Calculated properties

1. ordered Hf2In2.5Al0.5 in P4/m, #83: r2SCAN+rVV10 shear modulus G 63 GPa, elastic modulus 158 GPa
2. BiMg4Al3Cr4S16 in P2/m, (110) surface: r2SCAN meta-GGA (remark: may be polar) surface energy per unit area 0.74 J m-2